Calculated properties

r2SCAN+rVV10 gives OH adsorbed on Si(111), with one OH on each top Si atom (0.87 intact molecules per nm²) (remark: an idealized termination; a bond of the surface opens) a vacuum level shift on adsorption of 0.21 eV and a magnitude of the adsorbate's Hirshfeld spin moment of 0.01 μB.